Calculated properties

At the r2SCAN level, K5TlMo4O16 (space group P2/m) shows a K 3p PDOS per atom integrated over occupied states of 6.0, an occupied K 3p band center relative to the valence band maximum of -10.86 eV, a Tl 6s PDOS per atom integrated over occupied states of 0.7, an occupied Tl 6s band center relative to the valence band maximum of -5.37 eV, a Tl 6p PDOS per atom integrated over occupied states of 0.7 and an occupied Tl 6p band center relative to the valence band maximum of -3.39 eV.

According to HSE06, C$_6$H$_{10}$Cl$_6$N$_4$Sn (space group P2$_1$/c) has a theoretical VBM–CBM gap of 3.89 eV.